Computed values

Q: What does r2SCAN molecular dynamics give for one impact of a neutral 25 eV Kr atom on Cl-covered Si$_{0.5}$Ge$_{0.5}$(100)(2×1) (two Cl per dimer, one on each atom) (normal incidence, aimed 0.1 Å from the highest Si atom, on a line passing 0.64 Å from an Cl 1.9 Å above the top and 0.10 Å from an Si at the top, slab at 0 K, depths below the host's highest atom, negative above it) (remark: one trajectory, not a mean)?
A: The ΔPE at 378.5 fs is 11.54 eV and the ΔPE at 546.4 fs is 11.05 eV.

Q: What does rev-vdW-DF2 give for the band of the Ir-F stretch of F bonded to Ir (mixed with the skeletal bend at B bonded to two F and Ir; one mode per cell) at the reacting site before the step F* + BF2* → BF3 (earlier: BF3 dissociates at its bond to F) on pristine Ir(111) slab (simulation cell of 1.0 nm²) (remark: not checked against measurements)?
A: The IR intensity per cell with the field normal to the surface is 3.7 km/mol.

Task: estimate the r2SCAN result for a Zn atom (bonded to 4 O; 3.39 Å from the defect) at an O vacancy with one H 2.2 Å away (charge -1; as H on metal; the missing O was bonded to 1 In, 1 Ga and 2 Zn; the metals nearest to the vacant site are Ga at 1.7 Å, Zn at 1.8 Å, Zn at 2.3 Å, In at 2.4 Å and Zn at 2.9 Å) in a-InGaZnO$_4$ (cooling rate 3 K/ps) (remark: such values missed their lab check; a learned potential made the glass; metals trap two of the electrons, and in HSE06 such forms are almost never as stable as charge +1).
Answer: QCC C_Q for Zn-67 -24.6 MHz and quadrupolar asymmetry parameter η$_Q$ 0.69

Task: estimate the r2SCAN with HSE06 band edges result for Br$_\text{O}$ in B-Ta$_2$O$_5$ (C2/c) (4e site, 2-fold Ta coordination, ⟨d⟩ = 1.91 Å) (remark: this method missed its lab check on levels).
Answer: zero-phonon energy for electron capture at a centre of charge +2 3.90 eV, reorganization energy for electron capture by the q = +2 defect 0.83 eV, average vibrational quantum for electron capture by a centre of charge +2 54 meV, lower-bound estimate of the Huang–Rhys parameter S for electron trapping in charge state +2 15.5, classical CC-diagram barrier to nonradiative electron trapping by a defect of charge +2 2.82 eV and full width at half maximum of the emission band at 300 K for electron capture at charge +2 0.56 eV